formula & symmetry & system & theory & result \\
\hline
rhombohedral Bi$_2$ScAlO$_6$ & #146 & -0.75% biaxial strain in the (0001) plane & DFT (LDA) & strain energy E$_s$ 1.683 meV/atom; half-trace of the in-plane stress tensor (compression negative) -2.727 GPa \\
A15 W & - & +1% uniaxial strain along [110] & HSEsol+SOC & density of states N(E) averaged over approximately E$_F$ ± 0.2 eV 0.262 states/eV per atom; strain energy E$_s$ 1.744 meV/atom; longitudinal stress in uniaxial tension (+) or compression (−) 3.469 GPa \\